Computed values

With RPBE, we obtain for the palladium vacancy defect at the (011)-oriented surface of MnP-type PdSi terminated by silicon atoms (ideal cut, lowest-energy termination) (remark: not checked against measurements; its lowest form is Si vacancy plus Si on Pd's site; this ideal face wouldn't be stable in equilibrium) an effective formation energy at 300 °C relative to the stoichiometric bulk crystal of 0.25 eV.

With RPBE, we obtain for the W surface vacancy of Si-terminated WSi₂(101) in the C11b structure (ideal cut, lowest-energy termination) (remark: not checked against measurements; a lower form of the defect may exist; may depend on the cell's size; may not be converged with the cell's size; uses lower magnetic states in which it wasn't relaxed; this ideal face wouldn't be stable in equilibrium) an effective formation energy at 300 °C relative to the stoichiometric bulk crystal of 1.07 eV.